{"compound": "4H-SiC", "space_group": "P63mc, #186", "system": "Ir_Si, 4H polytype, charge -2, spin 3/2, on the hexagonal site of Si, about C3v symmetry, nucleus: C with 3 Si at 1.82 to 1.83 Å and 1 Ir at 2.06 Å, 2.06 Å from the atom with the most spin, mean of 3 alike", "method": "DD-PBE0 on HSE06 geometries", "carbon-13 contact hyperfine coupling [MHz]": -0.79, "dipolar part of the ¹³C hyperfine interaction, (A∥ − A_iso)/2 [MHz]": 3.12, "Voronoi atomic spin population ρ [electrons]": 0.178}
{"compound": "monoclinic ZrO2", "system": "Y_Zr, charge +1, spin 1, about C1 symmetry, nucleus: O with 2 Zr at 2.01 to 2.14 Å and 1 Y at 2.17 Å, 2.83 Å from the atom with the most spin", "method": "DD-PBE0 on HSE06 geometries", "remark": "a lower, rearranged state exists", "isotropic ¹⁷O hyperfine constant A_iso [MHz]": -3.47, "electron–nuclear dipolar coupling constant T for ¹⁷O (A∥ = A_iso + 2T) [MHz]": -3.17, "¹⁷O nuclear quadrupole coupling e²Qq/h [MHz]": -0.80, "Voronoi atomic spin population ρ [electrons]": 0.040}
{"compound": "beta-Ga2O3", "space_group": "C2/m", "system": "Nb on Ga's site, on the Ga site with 6 O neighbours at a mean 2.00 Å, net spin 0 μB at charge +2 and 1 μB at charge +1", "method": "HISS", "remark": "such values missed their lab check", "E_em for electron capture at q = +2 (vertical, if radiative) [eV]": 0.71, "E_abs for electron photoemission to the conduction band from q = +1 (vertical) [eV]": 3.07}
{"compound": "ZnO (P63mc) with P on 2.78% of the Zn sites (1.2×10²¹ cm⁻³)", "system": "periodic array of neutral dopants, at the undoped r2SCAN lattice, site symmetry m, no spin-orbit coupling", "method": "HSE06 on r2SCAN geometries", "remark": "not checked against measurements; another form is close in energy, and other methods may prefer it", "impurity scattering potential for electrons (rms matrix element times cell volume) at q = 0.60 Å⁻¹ and 1.05 eV from the conduction band edge [eV Å³]": 160}
{"compound": "reaction of NH2OH, via its O atom, with the SnO2 cluster model Sn(OH)3-OSn(OH)3 that breaks the Sn–O bond in aqueous solution", "system": "3 additional explicit water molecules, 1 M etchant, pathway in which the metal first binds the incoming group", "method": "ωB97M-V/SMD//B3LYP-D4", "remark": "this method missed its lab check; includes the metal's uptake of water; the metal may hold too few waters; forms with a further bridge, which can be much lower, were left out", "E_elec rel. to isolated reactants (TS1, Sn-O formation/H transfer) [kJ/mol]": -162.2, "E_el(intermediate) − E_el(separated reactants) with the bond intact and a new non-H2O ligand on the metal [kJ/mol]": -193.5, "second-step (Sn–O bond scission) transition-state electronic energy relative to the reactants at infinite separation [kJ/mol]": -143.8}
{"compound": "bare Cu2O (111) substrate", "system": "C atom (bonded to 3 H and N; one of 4 alike) of intact adsorbed SiMe2(NMe2)2, coverage = 0.81/nm2", "method": "r2SCAN on r2SCAN+rVV10 geometries", "remark": "another termination may be more stable; the surface is metastable, as it has a lower form", "initial-state Bader charge of C (no core hole) [e]": 0.36, "QTAIM charge of C in the presence of the core hole, including the hole's charge [e]": -0.76, "Bader electrons gained by the adsorbate upon core-hole creation (overestimates the charge transfer)": 0.14, "highest minus lowest initial-state C 1s core-level shift (CLS) among like atoms [eV]": 0.29}
{"compound": "Rh(cod)(Cp)* → Rh(cyclo-CCH2CH2CHCHCH2CH2CH)(Cp)* + H* step on Rh(100)", "system": "cod: 1,5-cyclooctadiene", "method": "optB88-vdW//rev-vdW-DF2", "remark": "the same calculation in rev-vdW-DF2 missed its lab check; only an estimate, as no saddle converged", "activation energy from the adsorbed reactant [eV]": 0.53, "E_a,app (from the gas-phase reactant) [eV]": -1.42}
{"compound": "the first transition state in the aqueous cleavage of the Si-O bond of Si-OH at a corner of the cage Si4O6, whose other corners bear H (a cluster model of SiO2) by HF2⁻", "system": "3 further explicit waters, etchant at 1 mol/L, associative path; at this point: Si-F forms", "method": "ωB97M-V/SMD//B3LYP-D4", "WBI of the Si–O bond to the leaving group": 0.82, "partial charge on the central Si from IAO population analysis [e]": 1.90, "leaving O atom charge (IAO) [e]": -0.88, "Si-F WBO (bond being formed)": 0.18}
{"compound": "short-circuited TiC(001)/PbZr0.5Ti0.5O3(001)/TiC(001) heterostructure with PbZr0.5Ti0.5O3 in the tetragonal P4mm phase", "system": "16 cation planes thick, ending in (Zr,Ti)O2 below and PbO above, ordered alloy, rock-salt TiC strained to fit the film, abrupt single-domain model, at the bottom electrode", "method": "RPBE on r2SCAN+rVV10 geometries", "remark": "the same calculation in r2SCAN+rVV10 missed its lab check; the electrode is strained by up to 7.7%; carriers spilled into the film in r2SCAN+rVV10, so barriers and fields reflect a pinned band edge, not the interface; includes any change in the interface's bonding", "electron barrier change ΔΦ_n upon polarization switching (away from the electrode minus toward it) [eV]": 0.94}
{"compound": "TiF/Al-terminated Al3Ti(110) with an C precoverage of 10.7 nm⁻²", "system": "1.4 nm² surface supercell", "method": "rev-vdW-DF2", "remark": "the surface itself rearranges; the layer has a lower arrangement that the search missed; may include a further rebuilding of the surface", "Bader net charge Q_ads [e]": 0.41, "work function shift upon adsorption [eV]": 0.01, "maximum harmonic vibrational wavenumber of the adsorbate [1/cm]": 470}
{"compound": "amorphous In-Zn oxide (In:Zn = 5:1)", "system": "O atom (of a hydroxyl; neighbours Zn at 2.17 Å (which has 4 O), In at 2.20 Å (5 O), In at 2.34 Å (3 O); H at 1.009 Å; 1.01 Å from the defect) at interstitial H (charge -1; as a hydroxyl; nearest metals Zn at 2.2 Å, In at 2.4 Å, In at 2.5 Å, In at 2.7 Å and In at 3.1 Å)", "method": "DFT (r2SCAN)", "remark": "such values missed their lab check; a learned potential made the glass; the structure isn't a minimum in HSE06; it may ionize in a larger cell; metals trap two of the electrons, and in HSE06 such forms are almost never as stable as charge +1; includes a lasting rearrangement of the glass", "C_Q (e²qQ/h) of ¹⁷O [MHz]": -3.36, "electric field gradient asymmetry parameter": 0.82}
{"compound": "reaction 5 Ti(C6H6)2(g) + 6 Si2Cl6(g) -> Ti5Si3(s) + 10 C6H6(g) + 9 SiCl4(g), per formula unit of Ti5Si3", "method": "RPBE//rev-vdW-DF2", "remark": "this method missed its lab check, putting depositions too far uphill", "reaction energy (electronic) [eV]": -8.96, "reaction free energy at 200 °C with each gas at 1 bar [eV]": -13.77, "reaction free energy at 300 °C with each gas at 1 bar [eV]": -14.74, "reaction free energy at 400 °C with each gas at 1 bar [eV]": -15.68}
{"compound": "atomic H adsorbate on the Si termination of Mo3Si(110) after preadsorption of Cl to an areal density of 4.4 atoms/nm²", "system": "1.35 nm² surface supercell", "method": "rev-vdW-DF2", "Bader net charge Q_ads [e]": -0.29, "work function shift upon adsorption [eV]": 0.01, "maximum harmonic vibrational wavenumber of the adsorbate [1/cm]": 1750}
{"compound": "amorphous InGaZnO4 surface at a coverage of 6.9 OH per nm²", "system": "C atom (in C12H33N4Zr; bonded to 3 H and C; one of 4 alike) of reacted Zr(NEtMe)4 (turned into C12H33N4Zr (with H from the slab, on Ga and O)), coverage = 0.43/nm2", "method": "HSE06 ΔSCF on r2SCAN+rVV10 geometries", "remark": "not checked against measurements; one small patch, and a learned potential made the glass; the surface is metastable, as it has a lower form; other products may be lower", "C 1s XPS binding-energy shift relative to C bonded to 3 H and C in gaseous tetrakis(ethylmethylamido)zirconium (TEMAZ) [eV]": -0.52}
{"compound": "amorphous Si2N2O with 1.7 NH2, 3.4 OH and 3.4 NH per nm²", "system": "etch step (*N)(*O)2Si(NH2) + HF(g) → (*N)(*O)SiF(NH2) + *OH (HF breaking the Si-O back bond), at the Si that starts bonded to O at 1.63, O at 1.64, N at 1.71 and N at 1.72 Å, whose 1.63 Å bond breaks, 1.18 nm² cell", "method": "HSE06-D3(BJ)//r2SCAN+rVV10", "remark": "not checked against measurements; its edge-sharing tetrahedra may be unusually reactive; one patch of a glass that a learned potential made; one site of one small amorphous model; the surface is metastable, as it has a lower form", "product energy relative to the separated reactants [eV]": -0.21}
{"compound": "corundum (Al2O3)", "system": "Pt_i, net magnetization 0 μB (q = +2), 1 μB (q = +1)", "method": "r2SCAN + one-dimensional multiphonon theory with HSE06 coupling", "remark": "other routes probably dominate; such values missed their lab check badly, and real capture can be far faster", "electron capture cross section by direct multiphonon emission at 300 K for the defect in charge state +2 [cm²]": 2e-22, "σ_p (direct multiphonon, 300 K, q = +1) [cm²]": 2.6e-21}
{"compound": "HfZrO4", "space_group": "Pc", "system": "Al on Zr's site next to N on O's site, polar orthorhombic phase, Hf and Zr in alternate (001) planes, charge +3, at a 3-fold site of O, C1 symmetry, atom: the defect's Al, with 4 O, 1 N, 1 Hf and 1 Zr as neighbours", "method": "DFT (r2SCAN)", "on-site IFC along the stiffest principal axis (rest of the lattice fixed) [eV/Å²]": 31.6, "second-largest eigenvalue of the single-atom Hessian (all other atoms frozen) [eV/Å²]": 21.9, "self-force constant along the softest principal axis with the rest of the lattice frozen [eV/Å²]": 13.4}
{"compound": "H2 adsorbed on Mo(110) precovered with 12.5 CO per nm²", "system": "1.12 nm² cell", "method": "rev-vdW-DF2", "remark": "a rough estimate, and no saddle", "E_pen through the adlayer (relative to the gas phase) [eV]": 1.17}
{"compound": "bixbyite In2O3", "system": "Zn_In–Zn_In complex, most stable geometry for each charge state", "method": "hybrid DFT (HSE06)", "remark": "the pair may not be bound; its two charges lie on unlike sites or axes; not checked against measurements", "(0/-2) charge transition level above the VBM at -1.5% hydrostatic volume change [eV]": 1.709, "(0/-2) charge transition level above the VBM at +1.5% hydrostatic volume change [eV]": 1.695, "(0/-2) transition level above the valence band maximum under -2% biaxial (001) in-plane strain, for the lowest-energy orientation [eV]": 1.770, "(0/-2) transition level above the valence band maximum under +2% biaxial (001) in-plane strain, for the lowest-energy orientation [eV]": 1.714, "ε(0/-2) − E_VBM for the lowest-energy orientation under [110] uniaxial stress at -1% strain [eV]": 1.728, "ε(0/-2) − E_VBM for the lowest-energy orientation under [110] uniaxial stress at +1% strain [eV]": 1.711}
{"compound": "cubic Y2O3", "space_group": "Ia-3, #206", "system": "Ge_Y–N_O complex, charge +3, spin 1/2, on the Y site with 6 O at a mean 2.28 Å, about C1 symmetry, nucleus: Y with 6 O at 2.20 to 2.42 Å, 3.27 Å from the atom with the most spin", "method": "hybrid DFT (HSE06)", "remark": "the isotropic part lacks core polarization", "yttrium-89 principal hyperfine coupling closest to zero [MHz]": -5.02, "⁸⁹Y principal hyperfine coupling constant (intermediate in magnitude) [MHz]": -5.04, "⁸⁹Y hyperfine A-tensor eigenvalue of largest magnitude [MHz]": -7.35}
{"compound": "interstitial F in amorphous In-Ga-Zn-O with an In:Ga:Zn atomic ratio of 2:1:1", "system": "site where it relaxes to a fluoride ion in charge state -1, F coordinated to two In atoms at 2.22 and 2.23 Å, E_F at the CBM, relative to ½F2", "method": "DFT (r2SCAN)", "remark": "a learned potential made the glass; not checked against measurements; one site in one model", "charged-state formation energy (q = -1) [eV]": -3.20}
{"compound": "interstitial H in amorphous In-Ga-Sn oxide (In:Ga:Sn = 4:1:1)", "system": "155-atom sample no. 1", "method": "DD-PBE0 + transition-state theory with r2SCAN prefactors", "remark": "a learned potential made the glass; the activation energy is too high, to judge by measurements on In-Ga-Zn oxides", "log10 of the defect diffusion coefficient in cm²/s for charge state +1 at 100 °C": -18.4, "log10 of the defect diffusion coefficient in cm²/s for charge state +1 at 200 °C": -14.9, "log10 of the defect diffusion coefficient in cm²/s for charge state +1 at 300 °C": -12.6, "log10 of the defect diffusion coefficient in cm²/s for charge state +1 at 400 °C": -11.0}
{"compound": "aqueous conversion of [HgBr(H2O)4]⁺ (distorted square pyramidal, singlet) to [HgBr(H2O)2]⁺ (T-shaped, singlet)", "system": "water gained or lost referenced to the liquid", "method": "LC-ωPBE-D3(BJ)/SMD//B3LYP-D4 with no outer waters", "remark": "not checked against measurements", "standard Gibbs free energy change at 25 °C [kJ/mol]": -2.5}
{"compound": "polar Pca2₁ phase of Hf0.5Zr0.5O2 with 6.25 cat.% Sn", "system": "ε = 0% (biaxial), (001) film, Hf15Zr15Sn2O64 SQS supercell, uniform P reversal along the tetragonal-mediated path", "method": "r2SCAN+rVV10", "remark": "this method missed its lab check; real films switch at far lower fields", "E_c,int from the path's maximum slope, forward direction [MV/cm]": 14.6, "backward intrinsic coercive field (maximum-slope estimate from the switching path) [MV/cm]": 14.4}